Calculated properties

compound, symmetry, case, functional, monolayer CBM H(s) fraction [%], monolayer CBM Si(s) fraction [%], Si p contribution to the monolayer conduction band minimum [%]
AlSi₆C₇H, "P3̄m1, trigonal", orbitals: Al C H Si, r2SCAN+rVV10, 0.00, 0.00, 48